Simulation summary

InSiTe3 (space group P-31m, no. 162), point defect Ru_Si, 1-in-6 replacement | r2SCAN+D3(BJ) | cell parameter a: 7.050 angstrom | c: 7.220 angstrom | ⟨d⟩ from the doped site to its 4 NNs: 2.441 angstrom | per-atom volume change ΔV/V0: -0.679 %
La2Pt3SnSi4 (space group C222), Ga substituting for Si (site 2 of 3), 1 in 12 | r2SCAN | cell parameter a: 6.128 angstrom | b: 6.150 angstrom | c: 10.22 angstrom | ⟨d⟩ from the doped site to its 4 NNs: 2.534 angstrom | per-atom volume change ΔV/V0: 0.526 %
ZnTiF6 (space group P-31c, no. 163), point defect Hf_Ti, 1-in-6 replacement | r2SCAN | cell parameter a: 4.991 angstrom | c: 9.275 angstrom | ⟨d⟩ from the doped site to its 6 NNs: 2.001 angstrom | per-atom volume change ΔV/V0: 1.757 %
Ta2Nb4As3P3 (space group Imm2, no. 44) | r2SCAN | cell parameter a: 3.383 angstrom | b: 3.396 angstrom | c: 34.87 angstrom
delafossite CuInO2 (space group R-3m), Mo substituting for In, 1 in 7 | r2SCAN | cell parameter a: 3.311 angstrom | c: 17.29 angstrom | ⟨d⟩ from the doped site to its 6 NNs: 2.135 angstrom | per-atom volume change ΔV/V0: -0.557 %
B2 NiAl (space group Pm-3m, no. 221), point defect Mg_Al, 1-in-16 replacement | r2SCAN | cell parameter a: 2.869 angstrom | ⟨d⟩ from the doped site to its 8 NNs: 2.539 angstrom | per-atom volume change ΔV/V0: 0.873 %
RaPdO3 (space group P63mc, no. 186) | r2SCAN | cell parameter a: 5.861 angstrom | c: 5.331 angstrom
AlICl6 (space group P21, no. 4), point defect Te_I, 1-in-6 replacement | r2SCAN+D3(BJ) | cell parameter a: 6.099 angstrom | b: 10.91 angstrom | c: 7.019 angstrom | ⟨d⟩ from the doped site to its 2 NNs: 2.316 angstrom | per-atom volume change ΔV/V0: 0.046 %
Cu3SbSe4 (space group I-42m, no. 121), point defect Pd_Sb, 1-in-4 replacement | r2SCAN | cell parameter a: 5.627 angstrom | c: 11.18 angstrom | ⟨d⟩ from the doped site to its 4 NNs: 2.451 angstrom | per-atom volume change ΔV/V0: -2.306 %
Cd2HgZn3S6 (space group P3m1, no. 156), point defect As_S (next to 1 Hg and 3 Zn), 1-in-18 replacement | r2SCAN | cell parameter a: 3.969 angstrom | c: 19.86 angstrom | ⟨d⟩ from the doped site to its 4 NNs: 2.452 angstrom | per-atom volume change ΔV/V0: 0.600 %
Sr2SnO4 (space group P42/ncm, no. 138), point defect Pt_Sn, 1-in-4 replacement | HSE06 | cell parameter a: 5.726 angstrom | c: 12.45 angstrom | ⟨d⟩ from the doped site to its 6 NNs: 2.015 angstrom | per-atom volume change ΔV/V0: -1.673 %
bismuth selenide Bi$_3$Se$_4$ (space group R-3m, no. 166), Al at the Bi position (site 2 of 2), sublattice concentration 1/12 | r2SCAN+D3(BJ) | cell parameter a: 4.239 angstrom | c: 38.16 angstrom | ⟨d⟩ from the doped site to its 6 NNs: 2.713 angstrom | per-atom volume change ΔV/V0: -2.772 %
Pb2Sn3HgTe6 (space group P-1), Sb substituting for Pb, 1 in 6 | r2SCAN (remark: doubtful: the cells may differ in a second way, such as a distortion that only some of them made, so their differences needn't come from the stated change) | cell parameter a: 4.498 angstrom | b: 8.981 angstrom | c: 10.18 angstrom | ⟨d⟩ from the doped site to its 6 NNs: 3.163 angstrom | per-atom volume change ΔV/V0: 0.168 %
MgZr9In2 (space group P4/mmm, no. 123), point defect Ca_Mg, 1-in-4 replacement | r2SCAN | cell parameter a: 4.490 angstrom | c: 13.45 angstrom | ⟨d⟩ from the doped site to its 12 NNs: 3.250 angstrom | per-atom volume change ΔV/V0: 1.113 %
K2NaSbCl6 (space group R3, no. 146), point defect Cs_K (site 2 of 2), 1-in-8 replacement | r2SCAN | cell parameter a: 7.507 angstrom | c: 18.26 angstrom | ⟨d⟩ from the doped site to its 6 NNs: 3.556 angstrom | per-atom volume change ΔV/V0: 0.762 %
ordered NbWS2.5Se1.5 (space group Pm, no. 6), point defect As_S (site 2 of 5), 1-in-10 replacement | r2SCAN+D3(BJ) | cell parameter a: 5.727 angstrom | b: 3.307 angstrom | c: 12.54 angstrom | ⟨d⟩ from the doped site to its 3 NNs: 2.550 angstrom | per-atom volume change ΔV/V0: 0.623 %